First-principles data

Task: estimate the dielectric-dependent r2SCAN hybrid on r2SCAN geometries result for nitrogen on the silicon sublattice at the Si-core 90° Shockley partial dislocation in SiC (F-43m) (Burgers vector 1/6⟨112⟩, line along ⟨110⟩, glide plane (111), core structure: glide set, with the double-period reconstruction, one defect per 12.3 Å of line) (remark: the same calculation in r2SCAN missed its lab check in Si; the core shifts or is rebuilt, so it depends on the defects' spacing).
Answer: binding energy to the dislocation in charge state +1 (positive = attractive) 2.99 eV

Q: What does r2SCAN give for Si-site Cr impurity at the Frank partial bounding an extrinsic stacking fault in Si (Fd-3m) (Burgers vector 1/3⟨111⟩, line along ⟨110⟩, fault plane (111), core structure: 5/7 ring, with every atom fourfold, one defect per 15.4 Å of line) (remark: this method missed its lab check)?
A: The defect–dislocation binding energy at E_F = E_V + 0.16 eV, positive for attraction is 1.45 eV and the defect–dislocation binding energy at E_F = E_V + 0.42 eV, positive for attraction is 1.45 eV.